Simulation summary

trigonal ScNb2B6 (P-31m), neutral vacancy on the B sublattice, 54-atom simulation cell | DFT-HSE06 | density of states within about 0.4 eV of the Fermi level 0.164 states/eV per atom
TiTaO4 (P21/c) | MACE-MPA-0 (machine-learned potential) | volume 11.5 Å³/atom
K2TeBr4I2 (C2/m) | SOGGA | calculated widest gap near the Fermi level 1.818 eV | calculated gap between filled and empty levels 1.818 eV
cubic Ba2IrO6 (Fm-3m) | DFT-r2SCAN | density of states within about 0.4 eV of the Fermi level 0.616 states/eV per atom
monoclinic VSnPt2Se8 (P2/m), Nb on the Sn site, on 1 of 4 sublattice sites | rVV10 (remark: doubtful: the cells may differ in a second way, such as a distortion that only some of them made, so their differences needn't come from the stated change) | density of states within about 0.4 eV of the Fermi level 0.395 states/eV per atom | spin polarisation near the Fermi level 29.39 % | net spin moment of the cell 4.779 μB | largest spin moment on one atom 1.308 μB
C15 NbCr2 (Fd-3m), Au on the Nb site, on 1 of 8 sublattice sites | rev-vdW-DF2 (remark: doubtful: it includes the strain energy of another functional's geometry) | substitution energy 0.38 eV
monoclinic In7GaTe2Se6 (Pm), neutral vacancy on the Se sublattice (site 1 of 6), 32-atom cell, μi = μi(pure element) | r²SCAN+D3(BJ) | formation energy 2.86 eV
hexagonal Sc3Pt2Sn3 (P-62m), (10-10)-oriented surface, 12.8 Å thick layer | WC (remark: doubtful: it includes the strain energy of another functional's geometry) | surface energy 1.54 J/m2